Calculations on rhombohedral magnesium aluminum selenide MgAl2Se4 (space group R-3m) with HSE06+SOC yield an intrinsic a-axis thermopower at 900 K of -856 μV K⁻¹ and a S_c (undoped, 900 K) of -1173 μV K⁻¹.

Calculations on monoclinic lanthanum bismuth oxide La3BiO3 (space group C2/m) with r2SCAN+SOC (remark: The undoped crystal's own electrons and holes change the coefficient by 10 μV/K or more up to 10¹⁸ per cm³ at 600 K and up to 10¹⁹ at 900 K, and the second set's often at heavier doping and lower temperature too. Those values hang on the gap, and on giving electrons and holes the same relaxation time. r2SCAN usually makes a gap too narrow) yield an undoped Seebeck coefficient along the best-conducting direction at 300 K of 1178 μV K⁻¹ and an intrinsic thermopower along the second most conductive direction at 300 K of -632 μV K⁻¹.

With HSE06+SOC, we obtain for monoclinic Ag2SeTe3Y2 (space group Cm) an undoped Seebeck coefficient along the best-conducting direction at 600 K of -163 μV K⁻¹.

With HSE06+SOC, we obtain for rhombohedral Al4CdP4Se (space group R3m) a Seebeck coefficient at zero doping and T = 900 K of -698 μV K⁻¹.

With r2SCAN+SOC, we obtain for triclinic C14H16N2O8Zn (space group P-1) a Seebeck coefficient at zero doping and T = 900 K of 489 μV K⁻¹.

With r2SCAN+SOC, we obtain for Ba3AsN (space group C2/m) a Seebeck coefficient at zero doping and T = 600 K of 13 μV K⁻¹.

Calculations on trigonal Bi4Se7Si (space group P-3m1) with HSE06+SOC yield a S_c (undoped, 300 K) of -4 μV K⁻¹.

With r2SCAN+SOC, we obtain for monoclinic As2BCs3 (space group C2/c) a Seebeck coefficient at zero doping and T = 900 K of -1011 μV K⁻¹.

With r2SCAN+SOC, we obtain for orthorhombic AlNOZn (space group Pmc2_1) an intrinsic a-axis thermopower at 900 K of 25 μV K⁻¹.

Calculations on monoclinic GeTe6Ti (space group C2/m) with HSE06+SOC yield an intrinsic thermopower along the second most conductive direction at 600 K of -78 μV K⁻¹ and an intrinsic thermopower along the second most conductive direction at 900 K of -23 μV K⁻¹.

Calculations on Ba3Bi2O6 (space group I4/mmm) with r2SCAN+SOC (remark: The undoped crystal's own electrons and holes change the coefficient by 10 μV/K or more up to 10¹⁸ per cm³ at 600 K and up to 10¹⁹ at 900 K, and the second set's often at heavier doping and lower temperature too. Those values hang on the gap, and on giving electrons and holes the same relaxation time. r2SCAN usually makes a gap too narrow. HSE06 gives these bands a gap of 1.00 eV) yield an intrinsic a-axis thermopower at 300 K of 427 μV K⁻¹ and a S_c (undoped, 300 K) of -1218 μV K⁻¹.

With r2SCAN+SOC, we obtain for BiAl2Se4 (space group P4/nnc) an intrinsic a-axis thermopower at 900 K of 21 μV K⁻¹ and a S_c (undoped, 900 K) of 333 μV K⁻¹.

With HSE06+SOC, we obtain for weberite-type Ag2O7Te2 (remark: The holes are so heavy that they may hop rather than move in bands, which the calculation assumes) an intrinsic a-axis thermopower at 600 K of -521 μV K⁻¹, an intrinsic a-axis thermopower at 900 K of -360 μV K⁻¹, an intrinsic S_bb(600 K) of -475 μV K⁻¹, an intrinsic S_bb(900 K) of -338 μV K⁻¹, a S_c (undoped, 600 K) of -487 μV K⁻¹ and a S_c (undoped, 900 K) of -352 μV K⁻¹.

With r2SCAN+SOC, we obtain for rhombohedral rubidium neodymium telluride RbNdTe2 (space group R-3m) a Seebeck coefficient at zero doping and T = 600 K of -43 μV K⁻¹.

Calculations on beta-K2Te2 (space group P63/mmc) with r2SCAN+SOC (remark: The undoped crystal's own electrons and holes change the coefficient by 10 μV/K or more up to 10¹⁹ per cm³ at 900 K, and the second set's often at heavier doping and lower temperature too. Those values hang on the gap, and on giving electrons and holes the same relaxation time. r2SCAN usually makes a gap too narrow. HSE06 gives these bands a gap of 1.19 eV) yield a Seebeck coefficient at zero doping and T = 900 K of -180 μV K⁻¹.

Calculations on tetragonal MgIn2Te4 (magnesium indium telluride) (space group I-4) with HSE06+SOC yield a S_c (undoped, 900 K) of -38 μV K⁻¹.